DFT results

At the r2SCAN level, TaWGe in P-62m shows a mean density of states in a window of roughly ±0.4 eV centred on E_F of 0.369 states/eV per atom.

At the r2SCAN+SOC level, HfVGa in Imma shows a mean density of states in a window of roughly ±0.4 eV centred on E_F of 0.876 states/eV per atom.

At the HSE06 level, SbPS4 (110) in C222_1 (5.4 Å slab) shows a conduction band minimum below the vacuum level of 3.35 eV.

According to r2SCAN, BaSrPdAl (11-20) in R3m (8.8 Å slab) has a mean density of states in a window of roughly ±0.2 eV centred on E_F of 0.917 states/eV per atom.

According to PBEsol, SnGeN2 in Ima2 has a cell volume per atom of 13.8 Å^3/atom.

At the PBEsol level, ScCuOS in R-3m shows a ΔE_f of -1.99 eV/atom.

At the HISS level, the (0001) surface of Ca4Ag2Ga in R-3m (8.3 Å film) shows a calculated band-gap energy of 0.00 eV.

At the PBEsol level, ZnIn2Se3S in Cm (remark: doubtful) shows an orientationally averaged electronic relative permittivity ε_r,∞ of 7.874 and an orientationally averaged refractive index in the long-wavelength limit of 2.806.

According to r2SCAN, a neutral vacancy on the Zr sublattice in Zr3Ti3GaSb2 in P-62m (27-site supercell) has a mean density of states in a window of roughly ±0.4 eV centred on E_F of 0.679 states/eV per atom.

According to HSE06, KNa7O4 in Imm2 has a ΔE_f of -1.13 eV/atom.

At the HSE06 level, Ta replacing Ti in δ′-Ti2N (substitution level 1/20) (remark: doubtful: it includes the strain energy of another functional's geometry) shows a substitution energy E_sub of 0.78 eV.

According to PBEsol, Fe2Co3Ni2 (100) in C2/m (7.7 Å slab) has a net magnetization of 1.71 μ_B/atom.

According to r2SCAN, neutral Ga on the Ta site in TaPd9Ga2 in P4/mmm (48-site supercell) has a mean density of states in a window of roughly ±0.4 eV centred on E_F of 0.462 states/eV per atom.

According to SOGGA, CaBi2O4 in C2/m (remark: doubtful: it includes the strain energy of another functional's geometry) has a ΔE_f of -1.76 eV/atom.

At the r2SCAN level, Zn replacing Mg in Mg2ScPd2 in P-3m1 (substitution level 1/12) shows an a of 4.514 Å, a c of 5.462 Å, a mean dopant–neighbour distance over the 11 closest atoms of 2.934 Å and a lattice volume change on a per-atom basis of -0.986 %.

According to vdW-DF2, Zr replacing Cd in cubic CdS in F-43m (substitution level 1/16) (remark: doubtful: the moment doesn't fit the electron count, so bands are partly filled on this k-mesh) has a total spin moment per cell of 1.034 μB and a maximum local spin moment of 0.582 μB.

According to SOGGA11, Os replacing Fe (site 3 of 5) in Fe10O11 in P-1 (substitution level 1/20) (remark: not the ground state) has a mean density of states in a window of roughly ±0.4 eV centred on E_F of 0.693 states/eV per atom, a spin polarisation in the vicinity of the Fermi level of -48.83 %, a total spin moment per cell of 79.53 μB and a maximum local spin moment of 3.745 μB.

At the r2SCAN level, CsAlSe2 in C2/c shows a m_h* (harmonic average over directions) of 1.512 mₑ.

According to r2SCAN, Cu replacing Ni in Co4NiSi5 in P4/m (substitution level 1/4) (remark: doubtful: the cells may differ in a second way, such as a distortion that only some of them made, so their differences needn't come from the stated change) has a mean density of states in a window of roughly ±0.4 eV centred on E_F of 0.428 states/eV per atom, a spin polarisation in the vicinity of the Fermi level of -15.53 %, a total spin moment per cell of 6.374 μB and a maximum local spin moment of 0.470 μB.

According to HSE06, RbSrSb in P4/nmm has a cell volume per atom of 46.2 Å^3/atom.

According to sX-LDA, Mg6RhAg in I4/mmm has a mean density of states in a window of roughly ±0.2 eV centred on E_F of 0.302 states/eV per atom.

At the PET-MAD-S 1.6 (machine-learned potential) level, Nb2AsP in Cm shows a VRH shear modulus G of 94.41 GPa, a VRH Young's modulus of 237.3 GPa, a Voigt-Reuss-Hill Poisson ratio ν_VRH of 0.257, a polycrystalline longitudinal sound velocity of 6.321 km/s, a v_t (polycrystal) of 3.615 km/s and a Debye temperature from elastic constants of 467.2 K.

According to PBEsol, Tl3AsSe3 (11-20) in R3m (9.8 Å slab) has a valence band maximum below the vacuum level of 4.63 eV.

At the WC level, neutral H in an interstitial position in willemite-II Si3N4 (28-atom supercell, N-rich conditions) (remark: doubtful: it includes the strain energy of another functional's geometry) shows an E_form of 3.02 eV.